Calculated properties

When a neutral Ir vacancy in CaIrSn2 (Cmcm) (Ir-rich) is calculated with r²SCAN, the energy of formation is 1.78 eV.
When a neutral Sn vacancy in La₂Sn₂O₇ pyrochlore (Sn-rich conditions) is calculated with r²SCAN, the energy of formation is 11.45 eV.
When a neutral H vacancy in Mg₃ReH₇ (P6₃/mmc) (2c position, (x, y, z) = (1/3, 2/3, 0.25), hydrogen-rich regime) is calculated with r²SCAN (remark: Another defect let the crystal relax to a form that is 2 meV per atom lower, so the crystal is unstable at 0 K, and these numbers are for the undistorted form), the energy of formation is 1.25 eV.
When a neutral N vacancy in Hf₂N (P-3m1) (N-rich conditions) is calculated with r²SCAN, the energy of formation is 4.11 eV.
We ran r²SCAN on a neutral Co vacancy in Heusler Co2MnSi (Fm-3m) (Co-rich) and found that its energy of formation is 1.55 eV.
We ran r²SCAN on a neutral Y vacancy in YCoGe (Pnma) (Y-rich conditions) and found that its energy of formation is 3.48 eV.
We ran r²SCAN on a neutral Sr vacancy in SrNi₂P₂ (I4/mmm) (Sr-rich conditions) and found that its energy of formation is 3.38 eV.
When a neutral B vacancy in Ba₃Si₂B₆O₁₆ (P-1) (B-rich chemical potentials, position 2i, (x, y, z) = (0.47, 0.3, 0.98)) is calculated with r²SCAN, the energy of formation is 8.80 eV.
When a neutral Y vacancy in AlB2-type YB₂ (Y-rich conditions) is calculated with r²SCAN, the energy of formation is 4.54 eV.
When a neutral Zr vacancy in Ni2ZrSb (P63/mmc) (Zr-rich) is calculated with r²SCAN, the energy of formation is 3.75 eV.
When a neutral Si vacancy in Sc3Fe2Si3 (Cmcm) (site 8f at 0 0.11 0.04, Si-rich) is calculated with r²SCAN, the energy of formation is 3.33 eV.
We ran r²SCAN on a neutral In vacancy in SrNiIn₄ (Cmcm) (Wyckoff 4a, (x, y, z) = (0, 0, 0), In-rich chemical potentials) and found that its energy of formation is 1.00 eV.